Simulation summary

* Al<sub>2</sub>Ga<sub>5</sub>P<sub>5</sub>Sb<sub>2</sub> (#160): MACE-MPA-0 (machine-learned potential) formation energy per atom -0.33 eV per atom
* Co3Mo2Al (P4/mmm), on the lattice of Ti3Mo2Al: rSCAN D(E) averaged from about 0.2 eV below to about 0.2 eV above E<sub>F</sub> 0.530 states/eV per atom, spin polarization near the Fermi level 44.56 %, highest spin magnetic moment among all atomic sites 1.901 μ_B
* CrZr<sub>4</sub>N<sub>5</sub> (#166): DFT (PBEsol) atomic volume 11.1 Å3/atom
* PtHfGe (#189): DFT (r2SCAN) D(E) averaged from about 0.2 eV below to about 0.2 eV above E<sub>F</sub> 0.320 states/eV per atom, ΔE (vs. Pnma phase) 46.86 meV atom⁻¹